Computed values

HSE06@PBE gives Al4SbPAs2 (Pm) (-3% biaxial strain in the (001) plane, other dimensions held) a calculated lowest direct band-gap energy E_dir of 1.040 eV.
GW (G0W0@LDA) gives zinc blende GaN a calculated lowest direct band-gap energy E_dir of 3.279 eV. In experiments on GaN (F-43m), the band gap is 3.3 eV (zincblende, low temperature).